{"compound": "YTeBr", "space_group": "Pmmn, #59", "system": "under biaxial strain of -1% in the (001) plane", "method": "PET-MAD-S 1.6+D3(BJ) (machine-learned potential)", "average volume per atom [A^3/atom]": 34.0}
{"compound": "CaMg2Cd3", "space_group": "P4/mmm, #123", "method": "HSE", "calculated E_gap [eV]": 0.00}
{"compound": "CdZn3S4", "space_group": "Pmm2, #25", "method": "r²SCAN", "remark": "without LO-TO splitting", "highest phonon wavenumber at q = 0 (without LO–TO splitting) [cm^-1]": 334}
{"compound": "MoV", "space_group": "Pm-3m", "method": "HSEsol", "average volume per atom [A^3/atom]": 13.8}